Calculated properties

At the HSE06 on r2SCAN geometries level, an In atom (neighbours O at 2.12, 2.14, 2.16, 2.17 and 2.32 Å; nearest metal Zn at 3.07 Å; 5.14 Å from the defect) at an O vacancy holding one H (charge 0; as H on metal; the missing O was bonded to 4 In; nearest metals In at 2.1 Å, In at 2.2 Å, In at 2.6 Å, In at 2.7 Å and Ga at 3.6 Å) in InGaZnO4 (amorphous, low density, 5.53 g/cm³) (remark: not checked against measurements; a learned potential made the glass; this method's Ga and In couplings were 30 to 70% too small in two measured radicals; the isotropic part lacks core polarization; this form is never the stable one in HSE06) shows an isotropic ¹¹⁵In hyperfine coupling of 17.4 MHz, a principal ¹¹⁵In hyperfine value (smallest in size) of 16.7 MHz, a principal ¹¹⁵In hyperfine value (middle in size) of 17.1 MHz and a principal ¹¹⁵In hyperfine value (largest in size) of 18.3 MHz.